Computed values

1. cubic HfW4Zr (F-43m, #216), neutral missing tungsten atom (V_W), 24-atom supercell, elemental reference states: optB88-vdW (remark: doubtful: it includes the strain energy of another functional's geometry) formation energy 3.97 eV
2. open-framework Si (Si24) (Cmcm), neutral Si vacancy (site 3 of 3), 36-atom cell, from the pure elements: LDA (remark: doubtful: it includes the strain energy of another functional's geometry) formation energy 3.81 eV
3. monoclinic Co2FeLi3O6 (C2/m, #12), neutral missing oxygen atom (V_O) (next to 2 Co, 1 Fe and 3 Li), 36-atom supercell, elemental reference states: GGA-PBEsol formation energy 2.96 eV
4. n = 2 Ruddlesden–Popper O7Sr3Ti2, neutral missing titanium atom (V_Ti), 24-atom supercell, elemental reference states: GGA-PBEsol (remark: doubtful: it includes the strain energy of another functional's geometry) formation energy 15.17 eV
5. MnZn (Pm-3m), neutral Zn-on-Mn antisite, 32-atom cell, Zn-rich: GGA-PBEsol formation energy 0.19 eV
6. rutile magnesium difluoride, neutral missing magnesium atom (V_Mg), 24-atom supercell, Mg-rich conditions: PBE+D3 (remark: doubtful: it includes the strain energy of another functional's geometry) formation energy 13.44 eV
7. rhombohedral MgO5Zn4 (R-3m, #166), neutral missing magnesium atom (V_Mg), 40-atom supercell, elemental reference states: AM05 (remark: doubtful: it includes the strain energy of another functional's geometry) formation energy 7.37 eV
8. trigonal C2GeSi (P3m1, #156), neutral missing carbon atom (V_C) (next to 4 Ge), 32-atom supercell, elemental reference states: r²SCAN (remark: doubtful: it includes the strain energy of another functional's geometry) formation energy 2.42 eV